Q: What does r2SCAN+rVV10 give for Fe2O3(OH) (P-1)?
A: The theoretical minimum direct band gap is 0.86 eV.

Q: What does r2SCAN give for LuCuSe<sub>2</sub> (P3m1)?
A: The enthalpy of formation is -1.35 eV per atom.

Q: What does r2SCAN give for LiGd<sub>4</sub>RhSi<sub>4</sub> (P2<sub>1</sub>/m)?
A: The ρ is 6.84 g/cc, the signed distance to the hull of all other phases (positive above) is 17 meV/atom, the cohesive energy is 5.01 eV per atom and the electronic DOS g(E<sub>F</sub>) is 0.38 per eV per atom.

Q: What does r2SCAN give for K2AgCuF6 (C2/m)?
A: The mean atomic volume is 14.5 Å³ per atom.

Task: estimate the PBE result for BaAgBi (P6<sub>3</sub>/mmc).
Answer: ρ 7.37 g/cc, signed distance to the hull of all other phases (positive above) -83 meV/atom, cohesive energy 3.00 eV per atom and electronic DOS g(E<sub>F</sub>) 0.02 per eV per atom

Q: What does r2SCAN give for Ba2SmCu3O6 (P4/mmm)?
A: The ρ is 6.61 g/cc and the signed distance to the hull of all other phases (positive above) is -22 meV/atom.

Q: What does r2SCAN+rVV10 give for BaCrS<sub>2</sub> (P4/nmm)?
A: The total magnetic moment per atom is 0.00 μB per atom.

Q: What does r2SCAN+rVV10 give for RbKNaTe<sub>3</sub> (Amm2)?
A: The mean atomic volume is 40.1 Å³ per atom.

Task: estimate the r2SCAN result for Hf<sub>2</sub>Pd<sub>2</sub>In (P4/mbm).
Answer: theoretical bandgap 0.00 eV

Task: estimate the an independent-particle absorption spectrum with spin-orbit coupling (PBE, with HSE06's shift) result for Sc<sub>3</sub>RhO<sub>6</sub> (R-3) (gap: HSE06, wavelength: 589, thickness: 500).
Answer: theoretical absorption onset relative to the band gap with spin–orbit coupling 0.12 eV, difference in optical absorption threshold between polarizations including spin-orbit interaction 0.03 eV, optical absorption coefficient at 589 nm including spin-orbit coupling 0.00 per μm, solar cell efficiency limit η<sub>max</sub> at 500 nm absorber thickness including spin-orbit interaction 0.0 %, refractive index n at 589 nm (with SOC) 2.24 and double refraction at a wavelength of 589 nm with spin-orbit effects included 0.012

Task: estimate the PBE result for ThCr2Si2-type SrCo<sub>2</sub>Si<sub>2</sub> (I4/mmm).
Answer: enthalpy of formation -0.53 eV per atom

Q: What does r2SCAN give for Fe<sub>3</sub>Si<sub>4</sub>As<sub>3</sub> (R-3m)?
A: The total magnetic moment per atom is 0.00 μB per atom.

Task: estimate the r2SCAN+rVV10 result for CrWI<sub>6</sub> (R3).
Answer: exfoliation energy normalised by in-plane area 14.1 meV/Å²

Task: estimate the r2SCAN result for BaPtSi3 (I4mm).
Answer: mean atomic volume 19.7 Å³ per atom

Task: estimate the PBE result for CrPSe (P2<sub>1</sub>3).
Answer: ρ 5.04 g/cc, signed distance to the hull of all other phases (positive above) 134 meV/atom and cohesive energy 3.74 eV per atom

Task: estimate the HSE06 result for V<sub>6</sub>SeS<sub>11</sub> (Pmn2<sub>1</sub>).
Answer: theoretical bandgap 0.66 eV